First-principles data

Compound	Symmetry	System	Method	Remark	Result	measured
CaMgBi	I4/mmm	-	hybrid DFT (HSE06)	without LO-TO splitting	top optical phonon 233 cm⁻¹	-
ZnBa2H6	P-3m1	+1.2% (0001) biaxial strain	DFT (PBEsol)	-	lowest optical phonon at the zone centre (negative if imaginary) 99.31 cm⁻¹; mean electronic relative permittivity 6.210; long-wavelength refractive index (mean over directions) 2.492; birefringence (extraordinary less ordinary index) -0.089	-
α-PbO2-type SnO2	Pbcn	+2.4% biaxial (001) strain at constant perpendicular cell length	DFT (r2SCAN)	without LO-TO splitting	top optical phonon 689 cm⁻¹	unstrained SnO2 (rutile, P42/mnm): highest zone-centre phonon 776 cm⁻¹ (B2g Raman)
Pb2GeSn	Pmm2	-	mBEEF	-	density of states within about 0.2 eV of the Fermi level 0.239 states/eV per atom	-
Zr4C3N	Pm-3m	on the lattice of Ti4C3N	DFT (PBEsol)	-	electron-phonon coupling constant λ 0.262; electrons' mean free path at 300 K 23.36 nm	-
Au2Ru2MoTa	Amm2	-	N12	doubtful: the cell and its end members may not have kept one structure	energy of mixing from TaRuAu and MoRuAu in the I4mm structure 11.90 meV/atom	-
PtYGe	P6_3mc	-	rev-vdW-DF2	-	volume 19.9 Å³ per atom	-
FeCo4Sc5	P4/mmm	-	DFT-LDA	doubtful: it includes the strain energy of another functional's geometry	energy of formation -0.27 eV per atom	-
Cu2LiSbS4	I-42m	cell parameters taken from LiCu2BiS4	DFT (PBEsol)	without LO-TO splitting	top optical phonon 368 cm⁻¹	-
cubic BAs	F-43m	-1% (110) biaxial strain	DFT (r2SCAN)	-	density 5.283 g/cm³; mean distance to the nearest neighbour 2.055 Å; shortest distance from As to its first shell of neighbours 2.055 Å; longest distance from As to its first shell of neighbours 2.067 Å; strain normal to the (110) plane 0.286 %	unstrained BAs (F-43m): density 5.22 g/cm³
ScHgRbF6	P312	-	DFT (r2SCAN)	-	lattice constant a 5.905 Å; density 4.273 g/cm³; mean distance to the nearest neighbour 2.148 Å; shortest distance from Rb to its first shell of neighbours 2.837 Å; longest distance from Rb to its first shell of neighbours 2.837 Å	-
TiVMoIr	F-43m	-	PET-OMat-S (machine-learned potential)	-	shear modulus (Hill average) 105.0 GPa; Young's modulus (Hill average) 272.4 GPa; elastic constant C11 413.2 GPa; elastic constant C12 129.2 GPa; elastic constant C44 85.62 GPa; Poisson's ratio (Hill average) 0.297	-
CaZrN2	R-3m	at 3 GPa	HLE16	-	calculated band gap 0.94 eV	-
In2BAlAs4	R3m	-	DFT (r2SCAN)	-	density of states within about 0.2 eV of the Fermi level 0.035 states/eV per atom	-
CoYC2	Amm2	-	hybrid DFT (HSE06)	-	density of states within about 0.2 eV of the Fermi level 0.191 states/eV per atom; mean Fermi velocity 2.468 10⁵ m/s	-
ordered BaSe1.5S0.5	P1	-	DFT (r2SCAN)	-	calculated band gap 1.07 eV	-